Calculated properties

Cu2ScInS4 (I-42m)
functional: r²SCAN
atomic volume: 21 Å3/atom

TlFeO2 (R-3c)
functional: r2SCAN+rVV10
calculated direct gap E_g^dir: 2.43 eV

orthorhombic CrReB (Cmc21)
functional: r²SCAN
heat of formation: -0.3 eV atom⁻¹

Cs2SnI6 (Fm-3m)
functional: HSE06
calculated direct gap E_g^dir: 0.77 eV